OH-terminated amorphous SiO2 (4.1 OH nm⁻²), reaction O-H* + RuCp2 → O-Ru(C5H5)* + CpH (RuCp2 = bis(cyclopentadienyl)ruthenium) at a full inhibitor layer of (dimethylamino)trimethylsilane (bound by SiMe3(NMe2) + H* → SiC3H9* + C2H7N; 2.8 per nm²), less one molecule per cell,, 10 Pa gas pressure, 1.45 nm² cell
functional: transition-state theory on optB88-vdW//r2SCAN+rVV10
remark: not checked against measurements; one patch of a glass that a learned potential made; the slab has a lower form; with estimated vibrations
Arrhenius activation energy for reaction from the adsorbed state (250 °C): 2.10 eV
log10 k_fwd (k_fwd in s⁻¹, adsorbed reactant) at 250 °C: -8.7
log10 of the reverse rate constant in s⁻¹ at 250 °C: 3.0
k_B T² d ln k_des/dT for the gaseous product at 250 °C: 1.49 eV
log10 k_des (k_des in s⁻¹) for the gaseous product at 250 °C: 3.6
log10 of the reaction probability per impingement at T = 250 °C: -17.5